Calculated properties

We ran r²SCAN on the (001) surface of BaMoS4 (I41/a) (4.1 Å film) and found that its surface energy σ is 0.20 J m⁻².

When the (11-20) surface of ZrSiC2 (P63mc, #186) (film thickness 6.6 Å) is calculated with revPBE (remark: doubtful: it includes the strain energy of another functional's geometry), the surface energy σ is 1.10 J m⁻².

We ran LDA on the (11-20) surface of 9R-zinc sulfide (film thickness 7.5 Å) and found that its surface energy σ is 0.61 J m⁻².

When the (11-20) surface of hcp yttrium (P63/mmc, #194) (film thickness 9.0 Å) is calculated with GGA-PBE (remark: doubtful: it includes the strain energy of another functional's geometry), the surface energy σ is 1.01 J m⁻².

When the (010) surface of AlGa2As3 (Cmc21, #36) (film thickness 3.5 Å) is calculated with PET-MAD-S 1.6+D3(BJ) (machine-learned potential), the surface energy σ is 0.64 J m⁻².

We ran GGA-PBEsol on the (110) surface of CoAl6 (Immm, #71) (film thickness 11.3 Å) (remark: doubtful: it includes the strain energy of another functional's geometry) and found that its surface energy σ is 1.11 J m⁻².

When the (100) surface of CrCTe (Pmn21, #31) (film thickness 5.1 Å) is calculated with AM05 (remark: doubtful: it includes the strain energy of another functional's geometry), the surface energy σ is 0.80 J m⁻².

We ran EAM (force field) on the (110) surface of Fe2PtPd (P4/mmm, #123) (film thickness 3.8 Å) and found that its surface energy σ is 2.24 J m⁻².

We ran GGA-PBEsol on the (11-20) surface of HgZnSe2 (R3m) (8.3 Å film) and found that its surface energy σ is 0.23 J m⁻².

When the (010) surface of Sc5InN6 (C2/m, #12) (film thickness 9.7 Å) is calculated with GGA-PBE, the surface energy σ is 2.54 J m⁻².

When the (10-10) surface of ZrHfC2 (R-3m, #166) (film thickness 3.8 Å) is calculated with LDA (remark: doubtful: it includes the strain energy of another functional's geometry), the surface energy σ is 3.14 J m⁻².

We ran optB88-vdW on the (100) surface of TiMoN (I-4m2) (6.3 Å film) (remark: doubtful: it includes the strain energy of another functional's geometry) and found that its surface energy σ is 2.07 J m⁻².

When the (010) surface of GeSiP2 (Cm) (8.6 Å film) is calculated with BLYP (remark: doubtful: it includes the strain energy of another functional's geometry), the surface energy σ is 0.24 J m⁻².

When the (0001) surface of corundum-type gallium oxide (film thickness 6.8 Å) is calculated with MACE-MPA-0 (machine-learned potential), the surface energy σ is 0.90 J m⁻².

When the (110) surface of cubic SbNa3 (film thickness 5.3 Å) is calculated with AM05 (remark: doubtful: it includes the strain energy of another functional's geometry), the surface energy σ is 0.36 J m⁻².

We ran PET-OMAD-S (machine-learned potential) on the (11-20) surface of GeSiCSn (R3m, #160) (film thickness 3.8 Å) and found that its surface energy σ is 1.01 J m⁻².

We ran PET-OMAD-S (machine-learned potential) on the (100) surface of tantalum arsenide (I41md, #109) (film thickness 6.8 Å) and found that its surface energy σ is 2.35 J m⁻².

We ran PET-OMAD-S (machine-learned potential) on the (11-20) surface of InGaNAs (P3m1, #156) (film thickness 7.6 Å) and found that its surface energy σ is 0.54 J m⁻².

We ran PET-OMAD-S (machine-learned potential) on the (11-20) surface of PbSnSTe (R3m, #160) (film thickness 8.8 Å) and found that its surface energy σ is 0.28 J m⁻².

We ran PET-MAD-S 1.6 (machine-learned potential) on the (10-10) surface of TaNb2N3 (R32, #155) (film thickness 7.3 Å) and found that its surface energy σ is 3.37 J m⁻².

We ran r²SCAN on the (11-20) surface of LuAuGe (P63mc, #186) (film thickness 6.7 Å) (remark: doubtful: it includes the strain energy of another functional's geometry) and found that its surface energy σ is 1.43 J m⁻².

When the (10-10) surface of Fe2P-type Pt2Ge (film thickness 11.9 Å) is calculated with GGA-PBE, the surface energy σ is 1.24 J m⁻².

We ran GGA-PBEsol on the (100) surface of YMnSi (P4/nmm) (9.7 Å film) and found that its surface energy σ is 1.83 J m⁻².

We ran GGA-PBE on the (110) surface of NiIn4 (Ccce, #68) (film thickness 5.6 Å) and found that its surface energy σ is 0.44 J m⁻².